Simulation summary

r2SCAN + SOC predicts that gamma-tricalcium phosphate has a SOC-induced valence-band spin splitting of 0.00 meV, an α (VB spin splitting) of 0.00 eV Å, a conduction band spin-splitting energy of 0.00 meV and a spin-splitting parameter α of the conduction band of 0.00 eV Å.
r2SCAN + SOC predicts that BaInCl3 (P21/m) has a SOC-induced valence-band spin splitting of 0.00 meV, an α (VB spin splitting) of 0.00 eV Å, a conduction band spin-splitting energy of 0.00 meV and a spin-splitting parameter α of the conduction band of 0.00 eV Å.
r2SCAN + SOC predicts that monoclinic K2Pb3Br8 (C2/m) has a SOC-induced valence-band spin splitting of 0.00 meV, an α (VB spin splitting) of 0.00 eV Å, a conduction band spin-splitting energy of 0.00 meV and a spin-splitting parameter α of the conduction band of 0.00 eV Å.
r2SCAN + SOC predicts that SrMg3GeN4 (Cm) has a SOC-induced valence-band spin splitting of 0.00 meV and a conduction band spin-splitting energy of 0.00 meV.
r2SCAN + SOC predicts that monoclinic SrCd2Br6 (C2/m) has a SOC-induced valence-band spin splitting of 0.00 meV, an α (VB spin splitting) of 0.00 eV Å, a conduction band spin-splitting energy of 0.00 meV and a spin-splitting parameter α of the conduction band of 0.00 eV Å.
r2SCAN + SOC gives triclinic Rb3GaF6 (P-1) a SOC-induced valence-band spin splitting of 0.00 meV, an α (VB spin splitting) of 0.00 eV Å, a conduction band spin-splitting energy of 0.00 meV and a spin-splitting parameter α of the conduction band of 0.00 eV Å.
r2SCAN + SOC predicts that monoclinic Sr2BiInO6 (P2_1/c) has a SOC-induced valence-band spin splitting of 0.00 meV, an α (VB spin splitting) of 0.00 eV Å, a conduction band spin-splitting energy of 0.00 meV and a spin-splitting parameter α of the conduction band of 0.00 eV Å.
r2SCAN + SOC predicts that (N2H5)2(C2N8) (P-1) has a SOC-induced valence-band spin splitting of 0.00 meV, an α (VB spin splitting) of 0.00 eV Å, a conduction band spin-splitting energy of 0.00 meV and a spin-splitting parameter α of the conduction band of 0.00 eV Å.
r2SCAN + SOC predicts that FrCeAgS3 (Cmcm) has a SOC-induced valence-band spin splitting of 0.00 meV, an α (VB spin splitting) of 0.00 eV Å, a conduction band spin-splitting energy of 0.00 meV and a spin-splitting parameter α of the conduction band of 0.00 eV Å.
r2SCAN + SOC predicts that tetragonal Cs4KCuO2S (P4/mmm) has a SOC-induced valence-band spin splitting of 0.00 meV, an α (VB spin splitting) of 0.00 eV Å, a conduction band spin-splitting energy of 0.00 meV and a spin-splitting parameter α of the conduction band of 0.00 eV Å.
r2SCAN + SOC gives triclinic Re4Xe3O10F14 (P-1) a SOC-induced valence-band spin splitting of 0.00 meV, an α (VB spin splitting) of 0.00 eV Å, a conduction band spin-splitting energy of 0.00 meV and a spin-splitting parameter α of the conduction band of 0.00 eV Å.
r2SCAN + SOC predicts that monoclinic C5H7ClN2O3S (P2_1/c) has a SOC-induced valence-band spin splitting of 0.00 meV, an α (VB spin splitting) of 0.00 eV Å, a conduction band spin-splitting energy of 0.00 meV and a spin-splitting parameter α of the conduction band of 0.00 eV Å.
r2SCAN + SOC gives orthorhombic SrCaZnP2 (Cmc2_1) a SOC-induced valence-band spin splitting of 0.00 meV, an α (VB spin splitting) of 0.16 eV Å and a conduction band spin-splitting energy of 0.00 meV.
r2SCAN + SOC gives monoclinic BiMgO2F (P2_1/m) a SOC-induced valence-band spin splitting of 0.00 meV, an α (VB spin splitting) of 0.00 eV Å, a conduction band spin-splitting energy of 0.00 meV and a spin-splitting parameter α of the conduction band of 0.00 eV Å.
r2SCAN + SOC predicts that TlHgGaF6 (P312) has a SOC-induced valence-band spin splitting of 1 meV and a conduction band spin-splitting energy of 0.00 meV.
r2SCAN + SOC gives monoclinic Li4Sr3Ge2N6 (C2/m) a SOC-induced valence-band spin splitting of 0.00 meV, an α (VB spin splitting) of 0.00 eV Å, a conduction band spin-splitting energy of 0.00 meV and a spin-splitting parameter α of the conduction band of 0.00 eV Å.
r2SCAN + SOC gives NaLaTi2O6 (R3) a SOC-induced valence-band spin splitting of 0.00 meV, a conduction band spin-splitting energy of 8 meV and a spin-splitting parameter α of the conduction band of 0.20 eV Å.
r2SCAN + SOC gives ZrHTeBr (R3m) a SOC-induced valence-band spin splitting of 200 meV and a conduction band spin-splitting energy of 41 meV.
r2SCAN + SOC predicts that tetragonal NaGaI2 (P4/mmm) has a SOC-induced valence-band spin splitting of 0.00 meV, an α (VB spin splitting) of 0.00 eV Å, a conduction band spin-splitting energy of 0.00 meV and a spin-splitting parameter α of the conduction band of 0.00 eV Å.
r2SCAN + SOC predicts that monoclinic Bi4HgS7 (Cm) has a SOC-induced valence-band spin splitting of 16 meV, an α (VB spin splitting) of 0.23 eV Å, a conduction band spin-splitting energy of 59 meV and a spin-splitting parameter α of the conduction band of 0.81 eV Å.
r2SCAN + SOC gives triclinic (C4H4N2)(C2I2F4) (P-1) a SOC-induced valence-band spin splitting of 0.00 meV, an α (VB spin splitting) of 0.00 eV Å, a conduction band spin-splitting energy of 0.00 meV and a spin-splitting parameter α of the conduction band of 0.00 eV Å.
r2SCAN + SOC predicts that orthorhombic K2Na3SiP3 (Pnma) has a SOC-induced valence-band spin splitting of 0.00 meV, an α (VB spin splitting) of 0.00 eV Å, a conduction band spin-splitting energy of 0.00 meV and a spin-splitting parameter α of the conduction band of 0.00 eV Å.
r2SCAN + SOC gives orthorhombic Ba3MgSi2 (Ibam) a SOC-induced valence-band spin splitting of 0.00 meV, an α (VB spin splitting) of 0.00 eV Å, a conduction band spin-splitting energy of 0.00 meV and a spin-splitting parameter α of the conduction band of 0.00 eV Å.
r2SCAN + SOC predicts that orthorhombic CsBa(BH4)3 (P2_12_12) has a SOC-induced valence-band spin splitting of 0.00 meV and a conduction band spin-splitting energy of 28 meV.